Computed values

Calculations on a Zn atom (bonded to 5 O; to 4 O without the defect; 3.85 Å from the defect) at an O vacancy holding two H (charge +2; as one H on metal and a hydroxyl; the missing O was bonded to 2 Ga and 1 Zn; nearest metals Ga at 1.8 Å, Zn at 1.9 Å, Ga at 2.0 Å, Ga at 3.2 Å and Ga at 3.4 Å) in a-In–Ga–Zn–O with cation ratio In:Ga:Zn = 1:1:4 with LAK on r²SCAN geometries (remark: such values missed their lab check; a learned potential made the glass) yield a C_Q(⁶⁷Zn) of -18.8 MHz. Calculations on a Zn atom (bonded to 4 O; to 5 O without the defect; 2.32 Å from the defect) at an O vacancy (charge +2; the missing O was bonded to 1 In, 1 Ga and 2 Zn; nearest metals Zn at 2.1 Å, Zn at 2.3 Å, In at 2.5 Å, Zn at 3.0 Å and Ga at 3.1 Å) in amorphous phase of InGaZnO4 (3 K/ps quench) with HSE06 on r²SCAN geometries (remark: such values missed their lab check; a learned potential made the glass; includes a lasting rearrangement of the glass) yield a C_Q(⁶⁷Zn) of -21.5 MHz. With DFT-r2SCAN, we obtain for a Zn atom (with a share of the trapped electrons; neighbours O at 1.94, 2.02 and 2.49 Å; nearest metal Zn at 2.49 Å; 4.71 Å from the defect) at an O vacancy holding one H (charge -1; as H on metal; the missing O was bonded to 1 In and 2 Zn; nearest metals Zn at 1.8 Å, In at 2.1 Å, Zn at 2.8 Å, Zn at 2.8 Å and Zn at 3.0 Å) in amorphous In-Ga-Zn oxide (In:Ga:Zn = 1:3:6) (remark: such values missed their lab check; a learned potential made the glass; it may ionize in a larger cell; metals trap two of the electrons, and in HSE06 such forms are almost never as stable as charge +1) a C_Q(⁶⁷Zn) of 34.7 MHz and a η_Q of 0.47. With HSE06 on r²SCAN geometries, we obtain for a Zn atom (bonded to 4 O; 3.63 Å from the defect) at an O vacancy (charge +2; the missing O was bonded to 2 In and 1 Zn; nearest metals In at 2.3 Å, Zn at 2.3 Å, In at 2.7 Å, Zn at 2.8 Å and Zn at 2.9 Å) in amorphous In-Zn oxide (In:Zn = 1:3) (remark: such values missed their lab check; a learned potential made the glass) a C_Q(⁶⁷Zn) of -18.7 MHz. Calculations on a Zn atom (bonded to 4 O; 3.90 Å from the defect) at an O vacancy (charge 0; the missing O was bonded to 1 Ga and 3 Zn; nearest metals Ga at 1.4 Å, Zn at 1.7 Å, Zn at 2.0 Å, Zn at 2.2 Å and In at 2.9 Å) in a-In–Ga–Zn–O with cation ratio In:Ga:Zn = 1:1:2 with HSE06 on r²SCAN geometries (remark: such values missed their lab check; a learned potential made the glass; the sign means little, as η is near 1) yield a C_Q(⁶⁷Zn) of -21.4 MHz. With LAK on r²SCAN geometries, we obtain for a Zn atom (bonded to 4 O at 1.98 to 2.06 Å) in a-In–Ga–Zn–O with cation ratio In:Ga:Zn = 4:2:3 (defect-free quenched configuration #1) (remark: such values missed their lab check; a learned potential made the glass) a C_Q(⁶⁷Zn) of -12.3 MHz. Calculations on a Zn atom (bonded to 4 O at 1.94 to 2.08 Å) (the higher in coupling of 2 such) in a-In–Ga–Zn–O with cation ratio In:Ga:Zn = 2:1:2 (defect-free quenched configuration #1) with LAK on r²SCAN geometries (remark: such values missed their lab check; a learned potential made the glass) yield a C_Q(⁶⁷Zn) of 28.9 MHz. Calculations on a Zn atom (bonded to 3 O; to 4 O without the defect; 3.76 Å from the defect) at interstitial H (charge -1; as a hydroxyl; nearest metals Ga at 2.3 Å, In at 2.7 Å, In at 2.7 Å, Zn at 3.1 Å and In at 3.2 Å) in a-In–Ga–Zn–O with cation ratio In:Ga:Zn = 3:1:2 with LAK on r²SCAN geometries (remark: such values missed their lab check; a learned potential made the glass; metals trap two of the electrons, and in HSE06 such forms are almost never as stable as charge +1; includes a lasting rearrangement of the glass) yield a C_Q(⁶⁷Zn) of 15.9 MHz. With LAK on r²SCAN geometries, we obtain for a Zn atom (bonded to 5 O; 3.10 Å from the defect) at an O vacancy (charge +2; the missing O was bonded to 1 In, 1 Ga and 1 Zn; nearest metals Zn at 2.4 Å, In at 2.5 Å, Ga at 2.8 Å, Zn at 3.1 Å and Zn at 3.3 Å) in a-In–Ga–Zn–O with cation ratio In:Ga:Zn = 1:3:2 (remark: such values missed their lab check; a learned potential made the glass) a C_Q(⁶⁷Zn) of 24.2 MHz. With HSE06 on r²SCAN geometries, we obtain for a Zn atom (bonded to 4 O; 3.85 Å from the defect) at an O vacancy holding one H (charge -1; as H on metal; the missing O was bonded to 4 Zn; nearest metals Zn at 1.4 Å, Zn at 1.6 Å, Zn at 1.8 Å, Zn at 2.2 Å and Zn at 3.6 Å) in amorphous gallium zinc oxide with an atomic Ga:Zn ratio of 1:5 (remark: such values missed their lab check; a learned potential made the glass; metals trap two of the electrons, and in HSE06 such forms are almost never as stable as charge +1; the sign means little, as η is near 1) a C_Q(⁶⁷Zn) of -35.8 MHz. With DFT-r2SCAN, we obtain for a Zn atom (bonded to 4 O at 1.91 to 2.11 Å) in amorphous indium zinc oxide with an atomic In:Zn ratio of 1:1 (defect-free quenched configuration #1) (remark: such values missed their lab check; a learned potential made the glass) a C_Q(⁶⁷Zn) of 29.6 MHz and a η_Q of 0.63. With DFT-r2SCAN, we obtain for a Zn atom (bonded to 4 O and 1 H; to 4 O without the defect; 2.19 Å from the defect) at an O vacancy holding two H (charge +2; as one H on metal and a hydroxyl; the missing O was bonded to 2 In, 1 Ga and 1 Zn; nearest metals Ga at 1.9 Å, Zn at 2.4 Å, In at 2.7 Å, In at 3.0 Å and In at 3.7 Å) in amorphous In-Ga-Zn oxide (In:Ga:Zn = 3:2:1) (remark: such values missed their lab check; a learned potential made the glass) a C_Q(⁶⁷Zn) of 32.3 MHz and a η_Q of 0.41. Calculations on a Zn atom (bonded to 4 O; 3.54 Å from the defect) at an O vacancy holding two H (charge +2; as one H on metal and a hydroxyl; the missing O was bonded to 2 In and 2 Zn; nearest metals Zn at 1.9 Å, In at 2.0 Å, In at 2.3 Å, Zn at 3.0 Å and Zn at 3.5 Å) in amorphous In-Zn oxide (In:Zn = 1:2) with LAK on r²SCAN geometries (remark: such values missed their lab check; a learned potential made the glass) yield a C_Q(⁶⁷Zn) of -12.6 MHz. With LAK on r²SCAN geometries, we obtain for a Zn atom (bonded to 4 O; 3.23 Å from the defect) at an O vacancy holding one H (charge -1; as H on metal; the missing O was bonded to 2 Ga and 1 Zn; nearest metals Ga at 1.9 Å, Zn at 1.9 Å, Ga at 2.4 Å, Zn at 3.2 Å and Ga at 3.3 Å) in amorphous Ga-Zn oxide (Ga:Zn = 1:1) (remark: such values missed their lab check; a learned potential made the glass; metals trap two of the electrons, and in HSE06 such forms are almost never as stable as charge +1) a C_Q(⁶⁷Zn) of 27.9 MHz.